Computed values

[r2SCAN] ZrNi4Ir in F-43m, cubic: Drude plasma frequency = 3.01 eV, Fermi velocity v_F (rms) = 2.50 ×10⁵ m/s, ρ_0λ product = 14.7 ×10⁻¹⁶ Ω m², current spin polarisation P = 11 %
[r2SCAN] BaAuAl2Ge in I4mm, tetragonal: Drude plasma frequency = 3.87 eV, Fermi velocity v_F (rms) = 6.84 ×10⁵ m/s, ρ_0λ product = 23.8 ×10⁻¹⁶ Ω m², minimum plasma frequency = 2.01 eV, largest principal value of ω_p = 4.52 eV, ρ_0λ along the best axis = 17.7 ×10⁻¹⁶ Ω m²
[r2SCAN] CaY2Zr3N6 in C2/m, monoclinic: Drude plasma frequency = 5.02 eV, Fermi velocity v_F (rms) = 8.07 ×10⁵ m/s, ρ_0λ product = 16.2 ×10⁻¹⁶ Ω m², minimum plasma frequency = 4.88 eV, largest principal value of ω_p = 5.14 eV, ρ_0λ along the best axis = 15.2 ×10⁻¹⁶ Ω m²
[r2SCAN] Ca3MgZn in Pm-3m, cubic: Drude plasma frequency = 3.27 eV, Fermi velocity v_F (rms) = 3.89 ×10⁵ m/s, ρ_0λ product = 19.6 ×10⁻¹⁶ Ω m², current spin polarisation P = -7 %
[r2SCAN] Ba3MgGa3 in P63/mmc, hexagonal: Drude plasma frequency = 1.62 eV, Fermi velocity v_F (rms) = 2.77 ×10⁵ m/s, ρ_0λ product = 57.0 ×10⁻¹⁶ Ω m², minimum plasma frequency = 1.46 eV, largest principal value of ω_p = 1.90 eV, ρ_0λ along the best axis = 41.1 ×10⁻¹⁶ Ω m²
[r2SCAN] LaPt2GaSi in P4/nmm, tetragonal: Drude plasma frequency = 4.28 eV, Fermi velocity v_F (rms) = 5.14 ×10⁵ m/s, ρ_0λ product = 14.4 ×10⁻¹⁶ Ω m², minimum plasma frequency = 1.96 eV, largest principal value of ω_p = 5.06 eV, ρ_0λ along the best axis = 10.4 ×10⁻¹⁶ Ω m²
[r2SCAN] Y2Ge5 in Pmmn, orthorhombic: Drude plasma frequency = 4.89 eV, Fermi velocity v_F (rms) = 7.61 ×10⁵ m/s, ρ_0λ product = 17.0 ×10⁻¹⁶ Ω m², minimum plasma frequency = 1.59 eV, largest principal value of ω_p = 6.05 eV, ρ_0λ along the best axis = 11.3 ×10⁻¹⁶ Ω m²
[r2SCAN] ZrAgZn2 in Cmcm, orthorhombic: Drude plasma frequency = 3.81 eV, Fermi velocity v_F (rms) = 3.91 ×10⁵ m/s, ρ_0λ product = 15.0 ×10⁻¹⁶ Ω m², minimum plasma frequency = 3.51 eV, largest principal value of ω_p = 4.01 eV, ρ_0λ along the best axis = 14.5 ×10⁻¹⁶ Ω m²
[r2SCAN] Sr2Pd6ZnB in R-3m: Drude plasma frequency = 3.54 eV, Fermi velocity v_F (rms) = 5.57 ×10⁵ m/s, ρ_0λ product = 23.1 ×10⁻¹⁶ Ω m², minimum plasma frequency = 3.42 eV, largest principal value of ω_p = 3.77 eV, ρ_0λ along the best axis = 19.6 ×10⁻¹⁶ Ω m²
[r2SCAN] NbW2Mo8 in C2/m, monoclinic: Drude plasma frequency = 6.83 eV, Fermi velocity v_F (rms) = 7.87 ×10⁵ m/s, ρ_0λ product = 8.76 ×10⁻¹⁶ Ω m², minimum plasma frequency = 6.58 eV, largest principal value of ω_p = 7.09 eV, ρ_0λ along the best axis = 8.42 ×10⁻¹⁶ Ω m²
[r2SCAN] RhPt2Zn in Cmmm, orthorhombic: Drude plasma frequency = 7.10 eV, Fermi velocity v_F (rms) = 6.33 ×10⁵ m/s, ρ_0λ product = 6.45 ×10⁻¹⁶ Ω m², minimum plasma frequency = 6.27 eV, largest principal value of ω_p = 8.17 eV, ρ_0λ along the best axis = 4.97 ×10⁻¹⁶ Ω m²
[r2SCAN] La2MgRh4Ge3 in P-4m2, tetragonal: Drude plasma frequency = 3.57 eV, Fermi velocity v_F (rms) = 3.66 ×10⁵ m/s, ρ_0λ product = 15.9 ×10⁻¹⁶ Ω m², minimum plasma frequency = 3.02 eV, largest principal value of ω_p = 3.82 eV, ρ_0λ along the best axis = 13.9 ×10⁻¹⁶ Ω m²
[r2SCAN] Sc6CuSn2 in P-62m: Drude plasma frequency = 2.89 eV, Fermi velocity v_F (rms) = 3.35 ×10⁵ m/s, ρ_0λ product = 20.9 ×10⁻¹⁶ Ω m², minimum plasma frequency = 1.44 eV, largest principal value of ω_p = 4.57 eV, ρ_0λ along the best axis = 8.68 ×10⁻¹⁶ Ω m²
[r²SCAN+rVV10] Bi3Sb in R3m: Drude plasma frequency = 1.31 eV, Fermi velocity v_F (rms) = 6.01 ×10⁵ m/s, ρ_0λ product = 183 ×10⁻¹⁶ Ω m², minimum plasma frequency = 1.28 eV, largest principal value of ω_p = 1.37 eV, ρ_0λ along the best axis = 164 ×10⁻¹⁶ Ω m²
[r2SCAN] La2CeAu2Zn2Si4 in Immm, orthorhombic: Drude plasma frequency = 2.75 eV, Fermi velocity v_F (rms) = 4.09 ×10⁵ m/s, ρ_0λ product = 30.2 ×10⁻¹⁶ Ω m², minimum plasma frequency = 1.84 eV, largest principal value of ω_p = 3.20 eV, ρ_0λ along the best axis = 21.0 ×10⁻¹⁶ Ω m²
[r2SCAN] Mg3Zn2In2 in C2/m: Drude plasma frequency = 7.39 eV, Fermi velocity v_F (rms) = 12.0 ×10⁵ m/s, ρ_0λ product = 11.3 ×10⁻¹⁶ Ω m², minimum plasma frequency = 6.65 eV, largest principal value of ω_p = 7.75 eV, ρ_0λ along the best axis = 10.5 ×10⁻¹⁶ Ω m²
[r2SCAN] 3R-La2Ni7: Drude plasma frequency = 2.28 eV, Fermi velocity v_F (rms) = 2.11 ×10⁵ m/s, ρ_0λ product = 21.8 ×10⁻¹⁶ Ω m², minimum plasma frequency = 1.67 eV, largest principal value of ω_p = 2.53 eV, ρ_0λ along the best axis = 18.2 ×10⁻¹⁶ Ω m²
[r2SCAN] Ag5GaAl6 in C2/m: Drude plasma frequency = 6.55 eV, Fermi velocity v_F (rms) = 9.60 ×10⁵ m/s, ρ_0λ product = 11.7 ×10⁻¹⁶ Ω m², minimum plasma frequency = 5.59 eV, largest principal value of ω_p = 7.07 eV, ρ_0λ along the best axis = 10.2 ×10⁻¹⁶ Ω m²
[r2SCAN] Ni8Si2As in C2/m, monoclinic: Drude plasma frequency = 3.98 eV, Fermi velocity v_F (rms) = 3.42 ×10⁵ m/s, ρ_0λ product = 11.4 ×10⁻¹⁶ Ω m², minimum plasma frequency = 3.14 eV, largest principal value of ω_p = 4.34 eV, ρ_0λ along the best axis = 9.57 ×10⁻¹⁶ Ω m²
[r2SCAN] Sr2Ca6Au in Fm-3m, cubic: Drude plasma frequency = 3.24 eV, Fermi velocity v_F (rms) = 4.68 ×10⁵ m/s, ρ_0λ product = 23.6 ×10⁻¹⁶ Ω m², current spin polarisation P = 6 %
[r2SCAN] Au2Zn3Sn2 in P63/mmc, hexagonal: Drude plasma frequency = 5.77 eV, Fermi velocity v_F (rms) = 8.33 ×10⁵ m/s, ρ_0λ product = 13.2 ×10⁻¹⁶ Ω m², minimum plasma frequency = 5.63 eV, largest principal value of ω_p = 6.05 eV, ρ_0λ along the best axis = 11.4 ×10⁻¹⁶ Ω m²
[r2SCAN] Sc2CuSb in Amm2, orthorhombic: Drude plasma frequency = 3.04 eV, Fermi velocity v_F (rms) = 3.30 ×10⁵ m/s, ρ_0λ product = 18.5 ×10⁻¹⁶ Ω m², minimum plasma frequency = 2.51 eV, largest principal value of ω_p = 3.34 eV, ρ_0λ along the best axis = 15.6 ×10⁻¹⁶ Ω m²
[r2SCAN] Ni3N in P6322: Drude plasma frequency = 3.03 eV, Fermi velocity v_F (rms) = 2.49 ×10⁵ m/s, ρ_0λ product = 14.7 ×10⁻¹⁶ Ω m², minimum plasma frequency = 2.56 eV, largest principal value of ω_p = 3.81 eV, ρ_0λ along the best axis = 9.62 ×10⁻¹⁶ Ω m²
[r²SCAN+rVV10] Tl2Cr3Te6 in C2/m, monoclinic: Drude plasma frequency = 2.20 eV, Fermi velocity v_F (rms) = 4.37 ×10⁵ m/s, ρ_0λ product = 46.6 ×10⁻¹⁶ Ω m², minimum plasma frequency = 1.82 eV, largest principal value of ω_p = 2.37 eV, ρ_0λ along the best axis = 38.8 ×10⁻¹⁶ Ω m²